Calculated properties

compound, space group, functional, result
Fe₃Pt₂, "P4/mmm, no. 123", r²SCAN, size of the spin moment per platinum atom with spin-orbit interaction included 0.43 Bohr magnetons; net spin moment μ_S from a spin-orbit calculation 9.99 μB per formula unit
Na₂Pb₃NpSe₆, "C2/m, no. 12", r2SCAN+rVV10, size of the spin moment per neptunium atom with spin-orbit interaction included 2.92 Bohr magnetons
AgTi₂Te₄, "P1̄, no. 2", r2SCAN+rVV10, size of the spin moment per titanium atom with spin-orbit interaction included 0.53 Bohr magnetons
Ni₅Pt₂, "C2/m, no. 12", r²SCAN, size of the spin moment per nickel atom with spin-orbit interaction included 0.84 Bohr magnetons; size of the spin moment per platinum atom with spin-orbit interaction included 0.34 Bohr magnetons; net spin moment μ_S from a spin-orbit calculation 4.49 μB per formula unit
Cu₂CmO₄, "I4₁/a, no. 88", r2SCAN+U, magnitude of the Cm spin magnetic moment with spin-orbit coupling 6.23 Bohr magnetons
LiNpTiS₄, "Imma, no. 74", r²SCAN, size of the spin moment per neptunium atom with spin-orbit interaction included 3.17 Bohr magnetons; size of the spin moment per titanium atom with spin-orbit interaction included 0.40 Bohr magnetons; net spin moment μ_S from a spin-orbit calculation 3.87 μB per formula unit
PuPoO₄, "I4₁/amd, no. 141", r²SCAN, size of the spin moment per plutonium atom with spin-orbit interaction included 3.46 Bohr magnetons
K₂SrPaTe₄, "P2/m, no. 10", r2SCAN+rVV10, size of the spin moment per protactinium atom with spin-orbit interaction included 0.89 Bohr magnetons; net spin moment μ_S from a spin-orbit calculation 0.93 μB per formula unit
TiMnIrZn, F-43m, r²SCAN, size of the spin moment per titanium atom with spin-orbit interaction included 0.33 Bohr magnetons; size of the spin moment per manganese atom with spin-orbit interaction included 3.81 Bohr magnetons; size of the spin moment per iridium atom with spin-orbit interaction included 0.28 Bohr magnetons; net spin moment μ_S from a spin-orbit calculation 3.70 μB per formula unit
RaGdCuTe₃, "Cmcm, no. 63", r2SCAN+rVV10, size of the spin moment per gadolinium atom with spin-orbit interaction included 6.98 Bohr magnetons
MgMn₂Au₉, "P4/mmm, no. 123", r²SCAN, size of the spin moment per manganese atom with spin-orbit interaction included 4.39 Bohr magnetons
Li₂PbPaBr₈, "P1̄, no. 2", r2SCAN+rVV10, size of the spin moment per protactinium atom with spin-orbit interaction included 0.89 Bohr magnetons; net spin moment μ_S from a spin-orbit calculation 0.94 μB per formula unit